Computed values

According to RPBE, GaInO3 in Cm, #8 (remark: doubtful: it includes the strain energy of another functional's geometry) has a formation energy of -1.40 eV/atom.
According to PET-OMAD-S (machine-learned potential), HfTi2NbSi8 in Pm, #6 has a formation energy of -0.63 eV/atom.
According to SevenNet-0 (machine-learned potential), BaSrPb2O6 in Cmmm, #65 has a formation energy of -1.73 eV/atom.
At the GGA-PBE level, PbZn2Se3 in Immm, #71 (remark: doubtful: it includes the strain energy of another functional's geometry) shows a formation energy of -0.39 eV/atom.
At the PBE+D3(BJ) level, TiSnS2Se2 in P3m1 shows a formation energy of -0.80 eV/atom.
According to AM05, Co3Au3PdZn in P4mm, #99 (remark: doubtful: it includes the strain energy of another functional's geometry) has a formation energy of 0.12 eV/atom.
At the MACE-MPA-0 (machine-learned potential) level, ScIn2AlO6 in Cm (remark: doubtful: it relaxed to a cell whose proportions differ from the given one's by over 8%) shows a formation energy of -2.45 eV/atom.
According to PET-OMat-S (machine-learned potential), TiSiC2 in P6_3mc, #186 has a formation energy of -0.11 eV/atom.
At the PBE+D3(BJ) level, Cs2SiTe4 in P-1 shows a formation energy of -0.58 eV/atom.
According to r²SCAN+rVV10, ordered GeS0.5Se0.5 in Pmn2_1, #31 has a formation energy of -0.27 eV/atom.
According to LDA, RuWO5 in I4mm, #107 (remark: doubtful: it includes the strain energy of another functional's geometry) has a formation energy of -1.65 eV/atom.
According to GGA-PBE, a 2D slab of SnMoS4 has a formation energy of -0.30 eV/atom.
According to r²SCAN, LaYRh6Sn4 in P6/mmm (remark: doubtful: it includes the strain energy of another functional's geometry) has a formation energy of -0.67 eV/atom.
At the PET-OMat-S (machine-learned potential) level, Sn4GeSi7 in Cm, #8 shows a formation energy of 0.18 eV/atom.
According to LDA, Lu3CuS3Te2 in P-62m, #189 has a formation energy of -1.03 eV/atom.
At the GGA-PBE level, tetragonal double perovskite Sr2GaSbO6 shows a formation energy of -2.21 eV/atom.
According to r²SCAN+rVV10, magnesium cobaltite in Pmmn, #59 has a formation energy of -1.82 eV/atom.
At the GGA-PBEsol level, CuPt2O3 in I4/mmm (remark: doubtful: it includes the strain energy of another functional's geometry) shows a formation energy of 0.01 eV/atom.
At the PET-OMat-S (machine-learned potential) level, AgTaNbMo3 in Cmm2, #35 shows a formation energy of 0.12 eV/atom.
At the MACE-MPA-0 (machine-learned potential) level, CoNiSi2As2 in R3m, #160 shows a formation energy of -0.15 eV/atom.
At the GGA-PBEsol level, PbCdSSe in P4/mmm, #123 shows a formation energy of -0.44 eV/atom.
At the MACE-MPA-0 (machine-learned potential) level, boron subphosphide in R-3m, #166 shows a formation energy of -0.19 eV/atom. When it is measured, the formation enthalpy is -129.7 kJ/mol (298 K, from white phosphorus; uncertainty up to 25 kcal/mol; assumed Debye temperature used, vapour equilibrium).
At the GGA-PBEsol level, TiNbSi2 in R-3m, #166 shows a formation energy of -0.39 eV/atom.
According to PET-OMat-S (machine-learned potential), delta-tantalum nitride in Fm-3m, #225 has a formation energy of -0.89 eV/atom. In the lab, TaN (phase not stated) shows a formation enthalpy of -252.3 kJ/mol (298 K).
According to LDA, InSbAl2As4 in Pm, #6 has a formation energy of -0.14 eV/atom.
According to SevenNet-0 (machine-learned potential), Ru4GeSi3 in R3 has a formation energy of -0.59 eV/atom.
According to GGA-PBE, BaFe8Cd3 in I41/amd has a formation energy of 0.34 eV/atom.
According to GGA-PBE, PtPdSi2 in Pmn2_1, #31 has a formation energy of -0.61 eV/atom.
At the r²SCAN+rVV10 level, Ga6P5As in P3m1, #156 (remark: doubtful: it includes the strain energy of another functional's geometry) shows a formation energy of -0.47 eV/atom.
At the LDA level, PbMgS2 in P3m1, #156 shows a formation energy of -0.91 eV/atom.
According to LDA, Ta2VN3 in P-62m, #189 (remark: doubtful: it includes the strain energy of another functional's geometry) has a formation energy of -1.58 eV/atom.
According to PET-MAD-S 1.6 (machine-learned potential), ordered Ge0.1Si0.9 in Cm, #8 has a formation energy of 0.00 eV/atom.